First-principles data

MnAlF5 (Cmcm, orthorhombic), ferromagnetic; optB86b-vdW+U; magnetic moment: 0.71 μB/atom